DFT results

With GGA-PBEsol, we obtain for GePbSi₂C₃Sn (Cm, #8) an average distance from Si to its 3 nearest neighbors of 1.950 angstrom and an average distance from Pb to its 3 nearest neighbors of 2.332 angstrom.